DFT results

formula  space group  system  method  Debye temperature derived from elastic moduli [K]
MgCd3Zn2Se6  P3m1  -  DFT (PBEsol)  206.6
TaFe₃  Pm-3m  -  DFT (PBEsol)  392.1
Li₂CdSnS₄  I-42m  -  DFT (PBEsol)  253.3
Sc₅Co₄Sn  P4/mmm  -  DFT-LDA  387.6
RhIn₂  Fmmm  -  PET-OMat-S (machine-learned potential)  242.8
cubic TiF₃  -  -  SOGGA  543.5
LaAuGa  P6₃/mmc  -  DFT (PBEsol)  227.9
MnAu₂In  Pmmm  -  MACE-MPA-0 (machine-learned potential)  153.2
TiTaIrRu₅  Pmm2  on the lattice of TiTaIrCo5  DFT (r2SCAN)  553.5
Au3VSSe3  R3m  -  DFT (PBEsol)  169.1
Nb11W  Immm  -  DFT (PBEsol)  240.5
Cs₂AgCuTe₂  P-6m2  -  DFT (PBEsol)  173.1